Q: What does harmonic transition-state theory on rev-vdW-DF2 give for SiBr4(ads) → SiBr3(ads) + Br(ads) on Mo3Si(110) (Si termination, Si precoverage 11.8 nm⁻²) (surface cell area 1.35 nm²) (remark: this method missed its lab check on clean surfaces' barriers; the surface itself rearranges; the saddle is mainly another motion than the bond's breaking)?
A: The log10 of the site-normalized backward rate constant in s⁻¹ at unit coverages, 300 °C is -1.1.

Q: What does harmonic transition-state theory on RPBE//rev-vdW-DF2 give for the SiH2Cl2* → SiH2Cl* + Cl* step on Si-terminated CoSi2(111) at a CO precoverage of 3.6 nm⁻² (surface cell area 1.12 nm²)?
A: The log10 of the site-normalized backward rate constant in s⁻¹ at unit coverages, 300 °C is 2.4 and the log10 of the probability of reaction per impinging gas molecule at 300 °C, provided the layer does not block it is -15.8.

Q: What does harmonic transition-state theory on RPBE//rev-vdW-DF2 give for the dissociation of adsorbed CH2CO into adsorbed CHCO and H on Cu(111)?
A: The log10 of the site-normalized backward rate constant in s⁻¹ at unit coverages, 300 °C is 4.8 and the log10 of the reactive uptake coefficient per gas-surface collision at T = 300 °C is -12.9.

Task: estimate the harmonic transition-state theory on rev-vdW-DF2 result for the reaction Si2H6* → 2 SiH3* on Rh(111) precovered with 2.5 Me-amd per nm² (1.57 nm² cell, Me-amd: N,N'-dimethylacetamidinate) (remark: this method missed its lab check on clean surfaces' barriers; a bond is so stretched that an adsorbate may be little more than its pieces; the path may rise further; only an estimate, as no saddle converged; further bonds break past the saddle).
Answer: log10 of the site-normalized backward rate constant in s⁻¹ at unit coverages, 300 °C -26.6

Q: What does harmonic transition-state theory on optB88-vdW//rev-vdW-DF2 give for the reaction Si3H8* → SiH3SiH2* + SiH3* on Si-terminated tetragonal MoSi2(112) precovered with 3.6 (Cp) per nm² (surface cell area 1.65 nm²) (remark: the same calculation in rev-vdW-DF2 missed its lab check on clean surfaces' barriers; the layer rearranges into a higher form than its reference, and a lower one may exist; the barrier may be too high, as the path starts above the reactants' lowest state; the search may have missed a lower arrangement of the layer)?
A: The log10 of the site-normalized backward rate constant in s⁻¹ at unit coverages, 300 °C is 0.7.

Q: What does harmonic transition-state theory on RPBE//rev-vdW-DF2 give for the reaction Si2H6* → 2 SiH3* on Ru/Si-terminated CsCl-type RuSi(110) precovered with 6.2 CO per nm² (surface cell area 0.97 nm²)?
A: The log10 of the site-normalized backward rate constant in s⁻¹ at unit coverages, 300 °C is -7.3 and the log10 of the probability of reaction per impinging gas molecule at 300 °C, provided the layer does not block it is -19.9.

Task: estimate the harmonic transition-state theory on r²SCAN+rVV10//rev-vdW-DF2 result for I transfer to the surface (SiH2I2* → SiH2I* + I*) on the Si-terminated NiSi2(111) slab with a preadsorbed Cl layer of 8.7 atoms nm⁻² (surface cell area 1.15 nm²) (remark: the same calculation in rev-vdW-DF2 missed its lab check on clean surfaces' barriers; the surface itself rearranges; the layer rearranges into a higher form than its reference, and a lower one may exist; an adsorbed state may be short-lived; the barrier may be too high, as the path starts above the reactants' lowest state).
Answer: log10 of the site-normalized backward rate constant in s⁻¹ at unit coverages, 300 °C 3.0

Task: estimate the harmonic transition-state theory on r²SCAN+rVV10//rev-vdW-DF2 result for the dissociation of adsorbed H2 into 2 H adatoms on Ru(0001) with CO preadsorbed at 5.9 nm⁻² (surface cell area 1.02 nm²) (remark: the same calculation in rev-vdW-DF2 missed its lab check on clean surfaces' barriers).
Answer: log10 of the site-normalized backward rate constant in s⁻¹ at unit coverages, 300 °C 7.0 and log10 of the probability of reaction per impinging gas molecule at 300 °C, provided the layer does not block it 0.0